{"compound": "ordered W0.5Mo0.5Se1.5S0.5", "space_group": "P3m1, #156", "method": "rev-vdW-DF2", "remark": "doubtful: it includes the strain energy of another functional's geometry", "E_mix (ref. WMoSe4 and WMoS4, both P-6m2) [meV atom⁻¹]": 16.14}
{"compound": "WMoSeS3", "space_group": "P3m1", "method": "rev-vdW-DF2", "remark": "doubtful: it includes the strain energy of another functional's geometry", "E_mix (ref. WMoSe4 and WMoS4, both P-6m2) [meV atom⁻¹]": -2.241}